Calculated properties

Compound & Space group & System & Functional & Remark & Result \\
\hline
SnVSbO$_6$ & P4$_2$nm & (1 1 0)-oriented surface, top layer 3 O, then Sn$_2$V$_2$Sb$_2$O$_6$ & r2SCAN+U & - & surface energy 1.15 J/m² \\
m-hafnia & - & interstitial H atom complexed with an interstitial H atom (H$_{i}$–H$_{i}$) & HSE06 hybrid DFT & shallow levels aren't counted & highest stable charge 2 e; lowest stable charge -2 e \\
Ca$_2$BiO$_2$(AsO$_4$) & Cmc2$_1$ & Ca-site vacancy (V$_{Ca}$), in the growth regime where the defect forms most readily & r2SCAN with HSE06 band edges & - & formation energy with Fermi level in mid gap 1.11 eV \\
zirconium molybdate & C2/m & F-on-O substitution (F$_{O}$), 4i site at (0.39, 0, 0.63) & HSE06 hybrid DFT & further charges may be stable & transition level above valence band (+1/0) 3.56 eV; transition level below conduction band (+1/0) 0.86 eV \\
TaMoN & P4/nmm & barium dissolved at low concentration & r2SCAN meta-GGA & it replaces Ta; with a chemical potential of -1.63 eV for the replaced atom & heat of solution from its element 3.93 eV \\
Pr$_5$Sn$_3$ & P6$_3$/mcm & (10$\bar{1}$0)-oriented surface, top layer Pr, then Pr and Sn & r2SCAN meta-GGA & - & work function 2.79 eV \\
cubic diamond (carbon) & - & substitutional Al dopant complexed with a substitutional N dopant (Al$_{C}$–N$_{C}$) & HSE06 hybrid DFT & - & net spin moment (charge +1) 1 μB; net spin moment (charge 0) 0 μB; net spin moment (charge -1) 1 μB; net spin moment (charge -2) 0 μB \\
cobalt(II) pyrophosphate & P$\bar{1}$ & (0 0 1)-oriented surface, top layer 2 O, then Co, from the bulk band edges & r2SCAN+U & - & ionization potential 7.42 eV \\
low-temperature monoclinic barium bismuthate & P2$_1$/c & (1 0 $\bar{1}$)-oriented surface, top layer half a layer of O, then O, from the bulk band edges & r2SCAN meta-GGA & - & electron affinity 4.26 eV \\
Ni$_5$Al$_3$ & Cmmm & (2 2 1)-oriented surface, top layer NiAl, then Ni$_3$Al & r2SCAN meta-GGA & - & surface energy 1.95 J/m² \\
SrAl2O4 & P63 & O vacancy, site 6c at 0.09 0.37 0.51 & r2SCAN with HSE06 band edges & further charges may be stable & zero phonon line (hole capture at charge 0) 3.38 eV; relaxation energy (hole capture at charge 0) 1.51 eV; mean phonon energy (hole capture at charge 0) 66 meV; lower bound on the Huang Rhys factor (hole capture at charge 0) 23.0; classical barrier to nonradiative capture (hole capture at charge 0) 0.58 eV; emission peak if radiative (hole capture at charge 0) 1.88 eV \\
NbRhSi & Pnma & (1 0 0)-oriented surface, top layer Nb, then Nb & r2SCAN meta-GGA & - & work function 3.87 eV \\